Calculated properties

HSE06 gives a neutral Y vacancy (next to 4 S and 2 Te) in Y3Te2S2 in P-1 (35-atom cell) a density of states within about 0.4 eV of the Fermi energy of 0.153 states/eV per atom.